DFT results

compound  space group  theory  result
In4Ge  C2/m  r2SCAN meta-GGA  bare plasma frequency ω_pl 8.44 eV; square root of the mean-square Fermi velocity 13.3 ×10⁵ m/s; product of resistivity and mean free path 9.63 ×10⁻¹⁶ Ω m²; minimum plasma energy ħω_p 7.98 eV; Drude plasma energy (maximum over directions) 8.67 eV; resistivity scaling figure of merit ρλ for the best axis 9.05 ×10⁻¹⁶ Ω m²
Cs3PrAc2Te6  No. 12  r2SCAN+rVV10  electron effective mass m* 0.50 mₑ